AlYSi in Cmcm, at the r2SCAN equilibrium geometry, lattice constants ordered a < c < b; HSE06 + Boltzmann transport with a constant mean free path (remark: the same calculation in r2SCAN missed its lab check; the mean Hall coefficient's sign depends on the scattering that is assumed; so anisotropic that a polycrystal's value can lie far from the mean); ordinary low-field Hall coefficient R_H for B ∥ a at 295 K (negative for electrons): -0.764 ×10⁻¹⁰ m³/C; low-field ordinary Hall constant at 295 K for a field applied along the b direction (positive if hole-like): -0.250 ×10⁻¹⁰ m³/C; low-field ordinary Hall coeff. (295 K, B ∥ c, n-type negative): 5.84 ×10⁻¹⁰ m³/C; ordinary R_H at 295 K (low-field limit, directional average, negative if electron-like): 1.61 ×10⁻¹⁰ m³/C
layered hexagonal (held flat) AlN with La on 16.7% of the cation sites, clamped to the wurtzite phase's (0001) plane at +1% biaxial strain, one quasi-random Al40La8N48 cell; r2SCAN (remark: not checked against measurements); energy relative to the wz film: 399.6 meV per formula unit
low-density amorphous InGaZnO4 (4.75 g/cm³), O atom (bonded to 2 In and 1 Ga at 1.83 to 2.22 Å), pristine structure from quench run 7; r²SCAN with semicore states (remark: such values missed their lab check; a learned potential made the glass; the sign means little, as η is near 1); NQCC C_Q for ¹⁷O: -3.09 MHz
amorphous In-Ga-Zn oxide (In:Ga:Zn = 4:2:3), O atom (bonded to 3 In; 2.62 Å from the defect) at an O vacancy holding one H (charge +1; as H on metal; the missing O was bonded to 2 In and 2 Ga; nearest metals Ga at 1.8 Å, Ga at 2.1 Å, In at 2.5 Å, In at 2.5 Å and Zn at 3.2 Å); HSE06 on r²SCAN geometries (remark: such values missed their lab check; a learned potential made the glass); NQCC C_Q for ¹⁷O: 5.94 MHz
amorphous In-Ga-Zn-O (In:Ga:Zn = 2:2:1), Ga atom (bonded to 4 O at 1.81 to 1.87 Å) (the lower in coupling of 2 such), pristine structure from quench run 8; r2SCAN (remark: such values missed their lab check; a learned potential made the glass); ⁷¹Ga quadrupole coupling constant (C_Q): -16.7 MHz; asymmetry parameter of the nuclear quadrupole interaction: 0.80
a Si dangling bond (backed by three Si) near the interface of HfO2/SiO2 on Si(001), 0.6 Å into the Si from interface 4, the lower (001) face of Si against SiO2, total charge 0, reaction: Si• + NH3 → Si-NH2 + H; HSE06 (remark: one path at one site in one model; the bonds that change differ from those named; the released atom ends up bonded, not free; the products have a lower arrangement; not checked against measurements); reverse activation energy: 0.43 eV; energy difference between final and initial states, E_f − E_i: 1.06 eV
SiFI2* → SiI2* + F* on Ni/Si-terminated NiSi(111); harmonic transition-state theory on RPBE//rev-vdW-DF2 (remark: the surface itself rearranges; a bond is so stretched that an adsorbate may be little more than its pieces; no saddle was found on the path); log10 k_b (s⁻¹ per site, unit coverages) at 300 °C: 4.3
isolated Mo adatom on a pseudomorphic Cu monolayer on Ru(0001); PBEsol (remark: the same calculation in r2SCAN+rVV10 missed its lab check on metal adatoms; the adatom is metastable, as it's lower once it enters or rearranges the surface; it's partly embedded in the top layer; the added element's arrangement is assumed); energy of adsorption from the free atom (negative for stable adsorption): -4.220 eV
freestanding (001)-oriented monoclinic Hf0.5Zr0.5O2 (P21/c) thin film with a thickness of 6 cation layers, alternating Hf and Zr planes, bare surfaces; r²SCAN+rVV10 (remark: not checked against measurements; the k-mesh can miss a band edge); ionization energy (IE) on the side with the higher vacuum energy: 7.32 eV; ionization energy (IE) on the side with the lower vacuum energy: 7.22 eV; electron affinity of the surface with the higher vacuum level: 3.45 eV; electron affinity relative to the lower of the film's two vacuum levels: 3.35 eV; calculated bandgap energy (counting any surface states): 3.87 eV
isolated neutral As–Os diatomic system, collision: head-on, energy: CM frame, electronic state: lowest found; scalar-relativistic r²SCAN (remark: not checked against measurements; lacks spin-orbit coupling, which matters here); r_min at 1 eV: 1.732 angstrom; r_min at 3 eV: 1.679 angstrom; r_min at 10 eV: 1.559 angstrom; r_min at 30 eV: 1.384 angstrom; r_min at 100 eV: 1.139 angstrom; r_min at 300 eV: 0.906 angstrom
Cu2O(100) with 5.6 bridging OH per nm² (a model of copper's native oxide), reaction O-H* + HfCl4 → O-HfCl3* + HCl, 1.43 nm² cell; r²SCAN+rVV10; Bader partial charge on the reacting O atom in the transition-state structure: -1.22 e; Bader partial charge on the reacting H atom in the transition-state structure: 0.40 e; Bader partial charge on the reacting Hf atom in the transition-state structure: 2.52 e; Bader partial charge on the reacting Cl atom in the transition-state structure: -0.40 e
the reaction AlH(N(CH3)3)* → AlH* + N(CH3)3* on Co(0001); optB88-vdW//rev-vdW-DF2 (remark: the same calculation in rev-vdW-DF2 missed its lab check); forward barrier E_a,fwd, referenced to the adsorbed reactant: 0.74 eV
reaction Pt(CH3)3Cp(g) + 2 SiH3Cl(g) → PtSi(s) + CpH(g) + SiCl2(g) + 3/2 C2H4(g) + 4 H2(g); r²SCAN+rVV10//rev-vdW-DF2 (remark: this method missed its lab check, putting depositions too far uphill); reaction energy (electronic): 0.54 eV; reaction free energy at 200 °C with each gas at 1 bar: -2.49 eV; reaction free energy at 300 °C with each gas at 1 bar: -3.03 eV; reaction free energy at 400 °C with each gas at 1 bar: -3.57 eV
zinc-blende AlP, Y_Al center, Δμ_i = 0 for all elements, relative to the elemental phases; HSE06 (remark: a hybrid suits this metal reservoir poorly; not checked against measurements); defect formation energy at mid-gap: 0.06 eV; stable charge state q at midgap E_F: 0.00 e; formation energy in the 0 charge state with the Fermi level at the valence band maximum: 0.06 eV
Si(nPr)Cl3 adsorbed on amorphous SiO2 with 2.1 OSiMe3 and 2.1 OH per nm², molecular adsorption, coverage 0.69 nm⁻²; r²SCAN+rVV10 (remark: not checked against measurements; distant slab atoms move, so it may depend on the cell's size; one small patch, and a learned potential made the glass; the surface is metastable, as it has a lower form); ΔE_ads (negative means binding): -0.65 eV
formation of [WO3(H3SiO4)]⁻ and H2O from [WO3(OH)]⁻ and H4SiO4 in aqueous media, ligand, in any protonation state: silicate; PBE0-D3(BJ)/SMD//B3LYP-D4 with 12 explicit outer waters (remark: not checked against measurements, and ωB97M-V/SMD's mean absolute error on binding constants is 1.8 log units); base-10 logarithm of the equilibrium constant at 25 °C: 2.5
Bi2Tl in P6/mmm, r2SCAN-relaxed structure; r2SCAN (remark: without dispersion, so weakly bound layers or chains may lie too far apart; the lattice has imaginary phonons at 295 K in one or more functionals); average Fermi velocity: 12.7 ×10⁵ m/s
interstitial H in amorphous Ga-Zn oxide (Ga:Zn = 1:2), 156-atom sample no. 6; DD-PBE0 (remark: a learned potential made the glass; not checked against measurements); E_CBM − ε(+1/-1) for the lowest-energy site at each q (hydride only at q = -1): 0.30 eV; energy separation E_C − E_T for the +1/-1 transition between the lowest-energy sites of the two charge states: 0.30 eV
Si(110), with one H on each top Si atom, etch step (*Si)(*SiH)2SiH + H2O(g) → (*Si)(*SiH)2Si(OH) + H2(g) (H2O replacing H), 1.25 nm² cell; HSE06-D3(BJ)//r²SCAN+rVV10 (remark: its k-points omit Γ, so the gap may be too wide); calculated initial thin-slab band gap including surface states: 2.51 eV; pre-reaction highest occupied energy level of the slab with respect to vacuum: -5.54 eV; LUMO level of the slab before the etch step (E_vac = 0): -3.03 eV; calculated thin-slab energy gap at the reaction saddle point, taking surface states into account: 2.47 eV; calculated post-step slab gap (thin slab, incl. surface states, free of gaseous products): 2.51 eV; position of the slab's highest occupied electronic level after the step and loss of any gaseous product (vacuum level set to zero): -5.63 eV
ZrO2:Sn (polar orthorhombic, Pca2_1) with Sn on 3.12% of cation sites and 3.12% of O sites vacant, the vacancies uncompensated, σ = 0, Zr31SnO62 SQS (one configuration), homogeneous P reversal through Pbcm, O anions traversing the metal planes; PBEsol (remark: not checked against measurements); ferroelectric switching energy barrier: 120.6 meV per formula unit; relative energy of the reversed state (initial state = 0, dopants not redistributed): 14.3 meV per formula unit; c-axis spontaneous polarization, half the polarization change on switching: 65.6 μC/cm²
Pd4Lu3 in R-3, r2SCAN-relaxed structure; PBEsol; ρλ along the a axis at constant λ: 22.4 ×10⁻¹⁶ Ω m²; (ρ₀λ)_c, constant mean free path: 22.1 ×10⁻¹⁶ Ω m²; resistivity-mean free path product ρλ in the constant-λ approximation (from the orientationally averaged conductivity): 22.3 ×10⁻¹⁶ Ω m²
CHCCHCHCHC/Pt(111) adsorption system; rev-vdW-DF2 (remark: this method missed its lab check); ΔE_f [CH4(g)/H2(g) reference]: 6.03 eV
C2H4(ads) → 2 CH2(ads) on Ti5Si3(0001) with Si/Ti termination; RPBE//rev-vdW-DF2 (remark: not checked against measurements; its magnetic state may differ from rev-vdW-DF2's; the program warned about an electronic state); energy of reaction with all species adsorbed separately: -0.17 eV
Mg substituting for Zr at the 180° domain wall on (010) in ferroelectric orthorhombic (Pca2_1) ZrO2, tetragonal mode in antiphase across the wall, in-register polar layers (Pbca-like), -2 charge state, defect position (0, 0, 0) in nonpolar parent cell units, one defect every 54 Å² of wall; r²SCAN on r²SCAN+rVV10 geometries (remark: not checked against measurements; uncorrected for its images' field, which can attract the wall); defect–wall interaction energy, with attraction counted as positive: 0.042 eV; magnitude of the defect energy difference between the two domains: 0.001 eV